Within DFT-HSE06, CuAs<sub>2</sub>O<sub>6</sub> in C2/m is found to have a theoretical smallest valence-to-conduction band separation at the same k-point of 3.69 eV.
silver chromium hafnium sulfide (AgCrHfS<sub>4</sub>) in Imma was studied in DFT-HSE06, where its theoretical smallest valence-to-conduction band separation at the same k-point equals 1.63 eV.
K<sub>2</sub>CuAsSe<sub>4</sub> in Fddd was studied in DFT-HSE06, where its theoretical smallest valence-to-conduction band separation at the same k-point equals 1.45 eV and its bandgap calculated with spin–orbit coupling (SOC) equals 1.36 eV.
lead titanium oxide (PbTi<sub>2</sub>O<sub>6</sub>) in C2/m was studied in DFT-HSE06, where its theoretical smallest valence-to-conduction band separation at the same k-point equals 2.54 eV.
Within DFT-HSE06, GeSbSe in C2/m is found to have a theoretical smallest valence-to-conduction band separation at the same k-point of 1.15 eV.
sodium indium telluride (NaInTe<sub>2</sub>) in Ibam was studied in r²SCANh, where its theoretical smallest valence-to-conduction band separation at the same k-point equals 1.80 eV, its bandgap calculated with spin–orbit coupling (SOC) equals 1.54 eV, its D<sub>calc</sub> equals 5.08 g/cm³ and its formation energy ΔE<sub>cp</sub> relative to the most competing phases equals 9 meV per atom.
Within DFT-r2SCAN, chalcopyrite CdGeP2 in I-42d is found to have a theoretical smallest valence-to-conduction band separation at the same k-point of 1.25 eV. When it is measured, the band gap is 1.72 eV (chalcopyrite, 300 K, direct, undoped).
Within DFT-HSE06, potassium copper tantalum sulfide (K<sub>2</sub>CuTaS<sub>4</sub>) in Fddd is found to have a theoretical smallest valence-to-conduction band separation at the same k-point of 3.52 eV and a bandgap calculated with spin–orbit coupling (SOC) of 3.39 eV.